Simulation summary

crystal  symmetry  case  method  calculated gap between filled and empty levels [eV]
hexagonal WSi2  P6222  S substituting for Si, 5.56% S  DFT (r2SCAN)  0.000
IrPTi  P31m  C$_{\mathrm{P}}$ defect (9-fold site), 1 in 9  SCAN  0.000
CdAl2SnO6  P-3m1  Bi substituting for Cd, 1 in 4  DFT (r2SCAN)  0.000
AsIn$_{6}$Sb$_{5}$  C2  V$_{\mathrm{Sb}}^{0}$ defect (site 5 of 5), 36-atom cell  r2SCAN+rVV10  0.000